Calculated properties

rev-vdW-DF2 run on 3-atom Pd cluster on α-SiO₂(101) (cristobalite) with a surface F density of 4.9 nm⁻², most stable structure located, not reacted with the substrate (remark: the same calculation in r2SCAN+rVV10 missed its lab check) finished: E_form per atom (vs. bulk metal) = 2.55 eV, E_b/n relative to isolated gas-phase atoms (positive = bound) = 1.47 eV
rev-vdW-DF2 run on Ta_2 adsorbed on pristine β-Si₃N₄(0001), most stable structure located, not reacted with the substrate (remark: the same calculation in r2SCAN+rVV10 missed its lab check; the surface is metastable, as it has a lower form; the flat form isn't level) finished: E_form per atom (vs. bulk metal) = 0.62 eV, E_b/n relative to isolated gas-phase atoms (positive = bound) = 7.64 eV
RPBE run on Cu_2/IrO₂(110) (clean surface), most stable structure located, not reacted with the substrate (remark: the same calculation in r2SCAN+rVV10 missed its lab check; the thin slab distorts) finished: E_form per atom (vs. bulk metal) = 0.33 eV, E_b/n relative to isolated gas-phase atoms (positive = bound) = 2.70 eV
r2SCAN+rVV10 run on Fe_6 on single-layer MoTe₂, most stable structure located, not reacted with the substrate (remark: this method missed its lab check; a larger cell may hold a lower, longer shape) finished: E_form per atom (vs. bulk metal) = 2.03 eV, E_b/n relative to isolated gas-phase atoms (positive = bound) = 2.85 eV
r2SCAN+rVV10 run on a 3-atom W cluster on bare Si(100), with buckled dimers (p(2×2)), lowest form found, unreacted with the surface (remark: this method missed its lab check; may include a change of the surface itself; an atom lies within the surface; rests on an intact structure that is metastable against reacting with the surface) finished: E_form per atom (vs. bulk metal) = 2.23 eV, E_b/n relative to isolated gas-phase atoms (positive = bound) = 6.12 eV
r2SCAN+rVV10 run on Mg_2/InP(110) (clean surface), most stable structure located, not reacted with the substrate (remark: this method missed its lab check; the flat form isn't level) finished: E_form per atom (vs. bulk metal) = 0.24 eV, E_b/n relative to isolated gas-phase atoms (positive = bound) = 1.57 eV
rev-vdW-DF2 run on Nb_n (n = 2) on bare rutile-phase TiO₂(110), most stable structure located, not reacted with the substrate (remark: the same calculation in r2SCAN+rVV10 missed its lab check; rests on an intact structure that is metastable against reacting with the surface; its magnetic state differs between methods; depends on the slab's thickness) finished: E_form per atom (vs. bulk metal) = 1.69 eV